crystal	symmetry	functional	atomic volume [Å3/atom]
NaAgTe	Pnma	r2SCAN+rVV10	24.7
Al2 Ba1	Fd-3m	BEEF-vdW	25.7
Cl2 Hg3	C2/m	r2SCAN+rVV10	26.4
B2 Nd1 Re2	Fddd	r2SCAN	15.4
C1 O1 Y2	R-3m	r2SCAN	15.3
Cs4 P3 Ta1	Immm	r2SCAN+rVV10	41.6
calcium lanthanum sulphide	I-42d	r2SCAN	23.6
C1 Ga7 Nb2	R-3m	PBEsol	16.2
RbK3Br4	Pm-3m	r2SCAN+rVV10	36.4
Ca2 Cu2 K1	P-6m2	PBEsol	33.0
Ir1 Mg1 P1	Pmc2_1	r2SCAN	16.4
Rb2Au3Zn3	P3m1	r2SCAN+rVV10	26.9